crystal & space group & functional & remark & ΔE$_{f}$ [eV atom⁻¹] \\
\hline
Y$_{2}$InGe & Amm2 & r²SCAN & - & -0.81 \\
ScMnGe & P-62m & PET-OMat-S (machine-learned potential) & - & -0.58 \\
K$_{2}$AuLiS$_{2}$ & C2/m & r²SCAN & - & -1.08 \\
Be2Hg4TeSe5 & Cm & SevenNet-0 (machine-learned potential) & - & -0.35 \\
BaPt$_{4}$O$_{8}$ & R$\bar{3}$m & PBEsol & - & -0.79 \\
ZrTi$_{2}$RuN$_{4}$ & R3m & PBEsol & - & -1.30 \\
Hf$_{3}$TaC$_{2}$N$_{2}$ & Cmmm & HSE06 & doubtful: it includes the strain energy of another functional's geometry & -1.31 \\
BaSrB$_{2}$Se$_{5}$ & P1 & LDA & doubtful: it includes the strain energy of another functional's geometry & -0.87 \\
Y2Pd2Ge & Immm & PBEsol & - & -0.91 \\
Zr6Se3S & Amm2 & HSE06+D3(BJ) & - & -1.36 \\
BaSrPBr & R3m & vdW-DF2 & - & -1.80 \\
Al$_{4}$As$_{3}$Sb & Pmm2 & PBEsol & - & -0.33 \\
TaFeAuAl & F$\bar{4}$3m & revTPSS & not the ground state & -0.07 \\
HfW5Ga2 & P-4m2 & HSE06 & - & 0.05 \\
Li$_{2}$HgSiS$_{2}$Se$_{2}$ & Fmm2 & r²SCAN+SOC & - & -0.93 \\
K$_{2}$AgNbO$_{4}$ & I$\bar{4}$ & PBEsol & - & -1.85 \\